Calculated properties

Hf3SiO8 (P-43m)
functional: r2SCAN meta-GGA
Hf phonon band center: 164 1/cm
Si phonon band center: 533 1/cm
O phonon band center: 502 1/cm

SrNi2O4 (P21/m)
functional: r2SCAN+U
Sr phonon band center: 142 1/cm
Ni phonon band center: 301 1/cm
O phonon band center: 438 1/cm

C2H12ClNNa2O8P2 (P21/m)
functional: r2SCAN+rVV10
Cl phonon band center: 142 1/cm

Ga2O6Ti7 (C2/m)
functional: r2SCAN meta-GGA
average phonon frequency: 325 1/cm
Debye temp. (from avg. phonon frequency): 623 K
maximum phonon gap width Δω_max: 23 1/cm
vibrational zero-point energy: 60.4 meV atom⁻¹
specific heat at constant volume at 298 K: 0.527 J/g·K

BaY2Se4 (Pnma)
functional: r2SCAN+rVV10
Ba phonon band center: 88 1/cm
Y phonon band center: 142 1/cm
Se phonon band center: 133 1/cm

B3Ba3BiO9 (R-3)
functional: r2SCAN meta-GGA
Ba phonon band center: 101 1/cm
Bi phonon band center: 100 1/cm
B phonon band center: 878 1/cm
O phonon band center: 422 1/cm

rock-salt rubidium fluoride
functional: r2SCAN meta-GGA
Rb phonon band center: 86 1/cm
F phonon band center: 175 1/cm

antiperovskite CSc3Sn
functional: r2SCAN meta-GGA
Sc phonon band center: 220 1/cm
Sn phonon band center: 116 1/cm
C phonon band center: 501 1/cm

InNOZn (Pmc21)
functional: r2SCAN meta-GGA
Zn phonon band center: 178 1/cm
In phonon band center: 157 1/cm
O phonon band center: 415 1/cm
N phonon band center: 519 1/cm

CuGdO3 (Pnma)
functional: r2SCAN meta-GGA
Gd phonon band center: 133 1/cm
Cu phonon band center: 269 1/cm
O phonon band center: 419 1/cm

Cr3Si-type AlMo3
functional: r2SCAN meta-GGA
Mo phonon band center: 200 1/cm
Al phonon band center: 327 1/cm

CuO8V3 (P-1)
functional: r2SCAN meta-GGA
Cu phonon band center: 194 1/cm
V phonon band center: 362 1/cm
O phonon band center: 431 1/cm

SrAg2TiF8 (P2/m)
functional: r2SCAN meta-GGA
Ag phonon band center: 82 1/cm
Sr phonon band center: 117 1/cm
Ti phonon band center: 347 1/cm
F phonon band center: 268 1/cm

spodiosite-type AsCa2ClO4
functional: r2SCAN meta-GGA
Ca phonon band center: 198 1/cm
As phonon band center: 335 1/cm
O phonon band center: 447 1/cm
Cl phonon band center: 152 1/cm

Ba2CuO6Os (I4/mmm)
functional: r2SCAN meta-GGA
average phonon frequency: 268 1/cm
Debye temp. (from avg. phonon frequency): 514 K
maximum phonon gap width Δω_max: 19 1/cm
vibrational zero-point energy: 49.8 meV atom⁻¹
specific heat at constant volume at 298 K: 0.338 J/g·K

C2H3O3PPb (R-3)
functional: r2SCAN+rVV10
Pb phonon band center: 81 1/cm
H phonon band center: 1584 1/cm
C phonon band center: 727 1/cm
P phonon band center: 604 1/cm
O phonon band center: 466 1/cm